Calculated properties

Formula & Symmetry & Case & Theory & Remark & Result \\
\hline
antifluorite Li$_{2}$Se & - & (110) facet, outermost layer Li$_{2}$Se, subsurface Li$_{2}$Se, from the bulk band edges & hybrid DFT (HSE06) & - & electron affinity 1.98 eV \\
silver magnesium gallium selenide AgMgGaSe$_{3}$ & Cm, No. 8 & Mg$_{Ag}$ center & r²SCAN+rVV10 with HSE06 band edges & - & transition level above valence band (+1/0) 1.27 eV; transition level below conduction band (+1/0) 0.03 eV \\
CuAu-I ordered InGaAs2 & P-4m2 & (100) surface, ending in InAs over GaAs, from the bulk band edges & hybrid DFT (HSE06) & - & ionization potential 5.05 eV \\
ordered Hf$_{0.25}$Zr$_{0.75}$O$_{2}$ & I-42m, No. 121 & Hf$_{i}$ center, in the growth regime where the defect forms most readily & r²SCAN with HSE06 band edges & further charges may be stable & formation energy with Fermi level in mid gap -0.52 eV \\
La$_{2}$MgRh$_{0.25}$Ti$_{0.75}$O$_{6}$ & P2$_{1}$/c, No. 14 & random solid solution & DFT (r2SCAN) & - & volume 12.2 Å³ per atom \\
chalcopyrite AlAgS$_{2}$ & I-42d, No. 122 & P$_{S}$ center & r²SCAN with HSE06 band edges & - & zero phonon line (electron capture at charge 0) 1.60 eV; relaxation energy (electron capture at charge 0) 0.23 eV; mean phonon energy (electron capture at charge 0) 44 meV; lower bound on the Huang Rhys factor (electron capture at charge 0) 5.3; classical barrier to nonradiative capture (electron capture at charge 0) 2.05 eV; emission peak if radiative (electron capture at charge 0) 1.37 eV \\
DyCu2Ge2 (103) & I4/mmm, No. 139 & Cu termination above Ge & DFT (r2SCAN) & - & outer atoms move out from slab middle (Cu) -0.39 Å \\
CuSb$_{2}$F$_{12}$ & P-1, No. 2 & (001) facet, outermost layer F, subsurface F and SbF & r²SCAN+rVV10 & - & surface energy 0.15 J/m² \\